Calculated properties

1. Zr3GeO8 in I-42m, No. 121, substitutional Er on the Zr site (ErZr) (4-fold site), substituted fraction x = 1/12: GGA-PBEsol unit-cell parameter a 5.015 Å, c 10.43 Å, average of the 4 shortest interatomic distances from the doping site 2.137 Å, lattice volume change on a per-atom basis 0.615 %
2. CoNi2Al4 (0001) surface in R-3m, No. 166, 19.4-Å-thick slab: r²SCAN+rVV10 work function Φ 4.34 eV
3. Cu3Au-type NbIr3 (311) surface, 7.0-Å-thick slab: BLYP (remark: doubtful: it includes the strain energy of another functional's geometry) surface energy per unit area 2.61 J m-2
4. MoGa3 in P4_2/mnm, No. 136, substitutional Li on the Ga site (LiGa) (3-fold site), substituted fraction x = 1/24: r²SCAN energy of substitution 1.12 eV